GeBiSbTe₄ (R3m), isolated sheet, 1 layer; rev-vdW-DF2; formation energy per atom: -0.1 eV atom⁻¹
GeSiN₂O (P2₁), (100) surface plane, 14.4 Å film; PBE0@PBE; electron affinity χ: 3.0 eV
GeSi₂N₄ (P2₁/m), Sb replacing Si (site 1 of 2), 12.5% Sb; PBEsol (remark: doubtful); relative variation of the volume per atom: 3.645 %
VTaH (Cm), (010) surface plane, 4.8 Å film; PBEsol; work function φ: 3.7 eV
Y₃LiS₃Se₂ (P-62m); HSE06; theoretical energy band gap: 3.1 eV
NbTaPdS₆ (Cm), isolated sheet, 1 layer; PBE+D3(BJ); work function φ: 5.5 eV
diantimony tritelluride, neutral antisite Te on the Sb sublattice in a sheet, 35-atom cell; PBE (remark: doubtful); net spin magnetisation per cell: 0.498 Bohr magnetons; maximum site-projected spin moment: 0.074 Bohr magnetons
β-Ga2Se3 (Cc), neutral Ga vacancy (site 1 of 2), 30-atom cell, Se-rich; LDA (remark: doubtful: it includes the strain energy of another functional's geometry); energy of formation: 1.7 eV